Computed values

| Compound | System | Functional | Remark | Result |
|---|---|---|---|---|
| monoclinic ZrO2 | F–La defect pair (F_i–La_Zr), charge -2, atom: F with 3 Zr at 2.25 to 2.81 Å, 8 O at 2.38 to 2.87 Å and 1 La at 2.48 Å, part of the defect | PBEsol ΔSCF on r2SCAN geometries | such values missed their lab check, which had only other elements | core-level F 1s binding-energy shift (relative to F on O's site at charge +1) -1.78 eV |
| fluorinated m-HfO2(-111) slab with 18.3 F atoms per nm² of surface | F atom (bonded to Xe) of intact adsorbed XeF2, θ = 0.76 nm⁻² | r2SCAN ΔSCF on r2SCAN+rVV10 geometries | not checked against measurements; the surface is metastable, as it has a lower form; a bond of the surface opens; less sure, as electrons probably drifted into a level that the hole pulls down | core-level F 1s binding-energy shift (relative to F bonded to Xe in gaseous XeF2) 0.85 eV; final-state (screening) part of the F 1s shift (relative to F bonded to Xe in gaseous XeF2) -1.52 eV |
| clean CoSi2(111) surface with Si–Co–Si trilayer termination | F atom (bonded to C; one of 6 alike) of intact adsorbed hexafluoroacetylacetone (enol), θ = 0.91 nm⁻² | PBEsol ΔSCF on r2SCAN+rVV10 geometries | not checked against measurements | core-level F 1s binding-energy shift (relative to F bonded to C in gaseous Hhfac, a mean over 6 such atoms, after adding the adsorbate-free surface's work function) -2.13 eV |
| amorphous Al2O3 with 7.2 F per nm² | F atom (in a molecule with no bond to the surface; bonded to Cl; one of 2 alike) of intact adsorbed ClF3, coverage 0.90 per nm² | HSE06 ΔSCF on r2SCAN+rVV10 geometries | not checked against measurements; one small patch, and a learned potential made the glass; the surface is metastable, as it has a lower form; partly dissociated, with a bond stretched by over 18%; a bond of the surface opens; less sure, as electrons probably drifted into a level that the hole pulls down | core-level F 1s binding-energy shift (relative to F bonded to Cl in gaseous ClF3, a mean over 2 such atoms) 0.60 eV |